Calculated properties

O vacancy with added N near the amorphous HfO$_{2}$/amorphous In$_{3}$GaZn$_{2}$O$_{8}$ interface, in the amorphous In$_{3}$GaZn$_{2}$O$_{8}$, 0.5 Å away from interface 1 / TASK (remark: one site in one model; a metastable level in HSE06; the glass itself may hold the carrier; the defect moves or rebonds away from this site; includes a wider rearrangement of the stack; the same calculation in HSE06 missed its lab check) / (+3/+2) charge transition level above the VBM of amorphous In$_{3}$GaZn$_{2}$O$_{8}$ 1.53 eV
(0001) face of beta-Si$_{3}$N$_{4}$ bearing 6.0 NH$_{2}$ and 6.0 NH species per square nanometre, C atom (in a molecule with no bond to the surface; bonded to H and 2 C; one of 5 alike) of intact adsorbed SiPh(OMe)3, surface coverage 0.67 nm⁻² / r2SCAN ΔSCF on r2SCAN+rVV10 geometries (remark: its lab check passed, but had no case like this; less sure, as electrons probably drifted into a level that the hole pulls down) / binding energy E$_{b}$ of the carbon 1s level with respect to the vacuum level of the surface without adsorbates (calibrated to one measured line) 289.40 eV
amorphous oxide with a metal composition of In:Ga:Zn = 3:1:1, O atom (neighbours Zn at 1.91 Å (which has 4 O), In at 2.04 Å (4 O), In at 2.11 Å (5 O); 2.33 Å from the defect) at an O vacancy (charge 0; the missing O was bonded to 2 In and 2 Zn; nearest metals Zn at 1.5 Å, In at 1.9 Å, In at 2.3 Å, Zn at 2.3 Å and Zn at 3.5 Å), spectrum broadened by 1 eV, photon energies calibrated using the experimental ZnO peak / LAK with a full core hole on r2SCAN geometries (remark: not checked against measurements; a learned potential made the glass; it may ionize in a larger cell) / cross section at the 1st of 3 maxima in the O K-edge NEXAFS spectrum 1.00 Mb / peak absorption cross section at the oxygen K edge (2nd peak out of 3) 0.47 Mb / O K-edge XANES intensity at the top of peak 3 of 3 (as a cross section) 0.42 Mb
neutral Si–N hydrolysis of Si(NH$_{2}$)$_{2}$(OH)-NHSiH$_{3}$ (Si3N4 cluster model) in water, 4 additional explicit water molecules, pure water, associative pathway, not the lowest one found / PBE0-D3(BJ)/SMD//B3LYP-D4 (remark: this method missed its lab check; ωB97M-V's Si-N barriers are far below those from measured etch rates) / Gibbs free energy barrier at 25 °C (largest rise from the reactants or any preceding minimum) 50.0 kJ/mol
orthorhombic Sb$_{2}$Se$_{3}$, Sc-for-Sb substitution, at the 4c position, 5 × Se at ⟨d⟩ = 2.84 Å / HSE (remark: less sure for a partly filled d or f shell; a charge may not be stable) / charge-state transition level (+2/0) referenced to the VBM 0.28 eV / charge-state transition level (+2/0) under the CBM 1.17 eV
amorphous Ga-Zn mixed oxide with a molar Ga-to-Zn ratio of 1:5, Zn atom (bonded to 4 O; 4.00 Å from the defect) at an O vacancy holding one H (charge -1; as H on metal; the missing O was bonded to 4 Zn; nearest metals Zn at 1.9 Å, Zn at 2.0 Å, Zn at 2.1 Å, Zn at 2.2 Å and Zn at 3.4 Å) / LAK on r2SCAN geometries (remark: such values missed their lab check; a learned potential made the glass; it may ionize in a larger cell; metals trap two of the electrons, and in HSE06 such forms are almost never as stable as charge +1) / QCC C_Q for Zn-67 -22.7 MHz
gas-phase dissociative electron attachment e⁻ + Sc(NH2)(OiPr)2 → Sc(NH2)(OiPr) + OiPr⁻ / B2GP-PLYP-D3(BJ)//ωB97X-D3(BJ) (remark: not checked against measurements) / E$_{th}$ (thermochemical, 0 K) 3.40 eV
tetragonal (P42/nmc) ZrO2 with S on 1.56% of the anion sites, stress-free, Zr32O63S cell / LDA (remark: not checked against measurements) / minimum pseudocubic lattice parameter 5.058 Å / pseudocubic lattice parameter b$_{pc}$, with a$_{pc}$ ≤ b$_{pc}$ ≤ c$_{pc}$ 5.064 Å / longest edge of the pseudocubic cell 5.154 Å
amorphous phase of MgSiO$_{3}$, reaction Mg-O + H2 → Mg-H + H-O of one molecule with one Mg-O bond, molecule placed beside a representative 2.21 Å Mg–O bond prior to reaction, attacked Mg with 5 O neighbours, leaving O with 2 Si and 1 Mg at 90°, 120° to the bond / r2SCAN+rVV10 (remark: a learned potential made the glass; other bonds change too) / r(Mg_attacked–O_leaving) 2.56 Å / distance from the molecule-derived attacking H to the attacked Mg site 3.53 Å / d(H_attacking–H_transferred) 0.75 Å / distance between the leaving-group oxygen and the transferring hydrogen 5.19 Å
As on Si's site near the interface of SiO2 on Si(001) (model 3), z = 1.6 Å into a-SiO$_{2}$ (z = 0 at interface 2), bonding neighbors: 4 O / TASK (remark: one site in one model; not converged with the cell's size; the same calculation in HSE06 missed its lab check) / (+1/0) charge transition level above the Si VBM 0.25 eV
solid Ag3(C5HF6N2)3 (C5HF6N2 has SMILES FC(F)(F)c1cc(C(F)(F)F)[n-]n1), molecular crystal, sp. gr. P$\bar{1}$, Z$_{prim}$ = 2, one ordered configuration of the disordered crystal / r2SCAN-D4//rev-vdW-DF2 (remark: the same calculation in rev-vdW-DF2 missed its lab check on differences between like compounds; melting and decomposition are ignored; this method overstates metal-organics' vapor pressures, on average over tenfold; a very soft mode may overstate the entropy and pressure) / decimal logarithm of the saturated vapour pressure in Pa at 25 °C -9.4 / decimal logarithm of the saturated vapour pressure in Pa at 100 °C -3.1 / decimal logarithm of the saturated vapour pressure in Pa at 150 °C -0.2 / decimal logarithm of the saturated vapour pressure in Pa at 200 °C 2.1 / solid–vapour equilibrium temperature at 1 Torr 473 K
wurtzite-structure ZnO with 8.33% cation-site occupancy by gallium and 4.17% charge-compensating metal-site vacancies, unstressed, one Zn$_{42}$Ga$_{4}$O$_{48}$ SQS, +P to −P along the lowest unconstrained path located, 48 f.u. switched / GGA-PBEsol (remark: not checked against measurements) / energy barrier for polarization reversal 44.3 meV per formula unit
amorphous oxide with a metal composition of In:Ga:Zn = 4:2:3, In atom (bonded to 6 O; 2.85 Å from the defect) at interstitial H (charge +1; as a hydroxyl; nearest metals In at 2.6 Å, In at 2.7 Å, In at 2.8 Å, In at 2.9 Å and Ga at 3.1 Å) / r²SCAN (remark: such values missed their lab check, which had only other elements; a learned potential made the glass) / ¹¹⁵In NMR quadrupolar coupling parameter C_Q 139 MHz / quadrupolar asymmetry 0.61
orthorhombic TiSi$_{2}$ (Cmcm), N at a vacancy trap on the Ti sublattice, N coordinated by 3 Si and 1 Ti, vacancy formation energy included, N from NH$_{3}$ releasing H$_{2}$, removed Ti referenced to elemental Ti / RPBE on rescaled r2SCAN geometries (remark: not checked against measurements) / solution energy E$_{sol}$ excluding zero-point energy 3.93 eV / dissolution energy with r2SCAN zero-point correction 3.54 eV
ZB GaAs, Hg-for-Ga substitution, ground-state configuration in each charge state / HSE / principal value of the isotropic elastic dipole tensor, P, for q = -1 and E$_{F}$ = E$_{VBM}$ (positive = expansive) 4.3 eV
4H-SiC, Hg-for-Si substitution, 4H polytype, charge +1, spin 3/2, on the hexagonal site of Si, about C3v symmetry, nucleus: Si with 4 C at 1.88 to 1.89 Å, 3.36 Å from the atom with the most spin, mean of 3 alike / HSE (remark: the isotropic part lacks core polarization) / Si-29 contact hyperfine constant 1.27 MHz / A$_{dip}$(²⁹Si) (A∥ = A$_{iso}$ + 2A_dip) -0.12 MHz
SiFI3 adsorbed on Co/Si-terminated CoSi2(110) / detailed balance with unit sticking on optB88-vdW//rev-vdW-DF2 (remark: the same calculation in rev-vdW-DF2 missed its lab check on binding energies) / log10 k$_{des}$(200 °C) in s⁻¹ 6.2 / log10 k$_{des}$(300 °C) in s⁻¹ 8.1 / log10 k$_{des}$(400 °C) in s⁻¹ 9.4
an SnS-type monolayer of GeTe, in a form with the polar displacement turned along the zigzag axis, on the polar form's lattice / GGA-PBEsol (remark: not checked against measurements; the gap closes, so it's sensitive to the k-mesh) / energy referenced to the polar state 6.54 meV per 4-atom cell
3C-GaP, Nb-for-Ga substitution / r²SCAN (remark: this charge state isn't settled) / nearest-neighbour Nb–P distance, charge state -1 2.44 Å / displacement of Nb from the lattice site in charge state -1 0.10 Å
clean Si(001)-(2×1) surface, band of the wag of AsH2 bonded to Si (mixed with the antisymmetric Si-C stretch of CH bonded to three Si; skeletal bend at CH bonded to three Si; one mode per cell) at the reacting site after the step AsH3(g) → AsH2* + H* (at the two atoms of one dimer (bare Si and bare C)), cell area 2.4 nm² / r2SCAN+rVV10 (remark: the product may have lower forms; less sure, as it couples to atoms that were held) / participation of the named motion in the band 44 %
the aqueous reaction H10F2N4Si4 (SMILES F[Si]1(F)N[SiH2]N[SiH2]N[SiH2]N1) + H3PO4 → SiF2(OP(O)(OH)2)(NHSiH2NHSiH2NHSiH2NH2), undissociated molecules at 1 mol/L in pure water, no explicit solvent / DLPNO-CCSD(T)/CBS//B3LYP-D4 plus ωB97M-V/SMD solvation (remark: checked against only a few measurements) / Gibbs free energy change for the reaction at 25 °C -35.4 kJ/mol
monoclinic HfO2 (P21/c), Ti on Hf's site next to interstitial N, net spin 0 μB at charge -1 and 1 μB at charge -2, in a metastable form at charge -1 / HSE (remark: one charge is never the lowest (negative U); such energies were too low in their lab check) / vertical transition energy for radiative electron capture, initial charge state -1 0.74 eV / E$_{abs}$ for electron photoemission to the conduction band from q = -2 (vertical) 2.63 eV
Pt/RuO$_{2}$(110) (single adatom, bare surface) / rev-vdW-DF2 / d(ad–O), shortest, most stable site 1.94 Å / adatom height at the lowest-energy site, relative to the outermost atom of the clean surface 1.08 Å / net Bader charge at the lowest-energy adsorption site 0.17 e / magnitude of the adatom's Hirshfeld magnetic moment (spin only) at the lowest-energy site 0.02 μ_B
amorphous oxide with a metal composition of In:Ga:Zn = 4:1:1, O atom (bonded to 2 In and 1 Ga; 3.09 Å from the defect) at interstitial H (charge -1; as a hydroxyl; nearest metals In at 2.6 Å, In at 2.6 Å, In at 2.7 Å, Ga at 3.1 Å and In at 3.1 Å) / r²SCAN (remark: such values missed their lab check; a learned potential made the glass; metals trap two of the electrons, and in HSE06 such forms are almost never as stable as charge +1; includes a lasting rearrangement of the glass) / C_Q(¹⁷O) 3.48 MHz / quadrupolar asymmetry 0.72